Simulation summary

Within LDA on r2SCAN+rVV10 geometries, a substrate-free ZrO₂ film 2 cation layers thick, cut parallel to the (1̄11) plane of the monoclinic P21/c crystal (with 4 adsorbed H₂O per face in a 44 Å² surface unit cell) (remark: not checked against measurements) is found to have an E_form from bulk monoclinic P21/c and free molecular H₂O at 0 K of -551.8 meV per cation.
a substrate-free HfO₂ film 3 cation layers thick, cut parallel to the (1̄11) plane of the monoclinic P21/c crystal (with 4 adsorbed H₂O per face in a 44 Å² surface unit cell) was studied in r2SCAN+rVV10 (remark: not checked against measurements), where its E_form from bulk monoclinic P21/c and free molecular H₂O at 0 K equals -180.0 meV per cation.
Within r2SCAN+rVV10, a free-standing (010) film of 6 cation layers cut from monoclinic (P21/c) Hf0.5Zr0.5O2 (Hf and Zr in alternate planes, with 2 H2O taken up on each face per 27 Å² cell) (remark: not checked against measurements) is found to have an E_form from bulk monoclinic P21/c and free molecular H₂O at 0 K of -44.9 meV per cation.